| compound | case | functional | remark | surface stress along the cell's 5.13 Å edge (positive if tensile) [N/m] | surface stress perpendicular to the cell's 5.13 Å edge (positive if tensile) [N/m] | magnitude of the shear surface stress along the cell's 5.13 Å edge [N/m] |
|---|---|---|---|---|---|---|
| m-ZrO2 (001) slab in vacuum (P21/c, 6 cation layers) | 2 F in place of one O, substitution density 2 per 27 Å² on each surface | r2SCAN+rVV10 | not checked against measurements | 0.19 | -0.95 | 1.35 |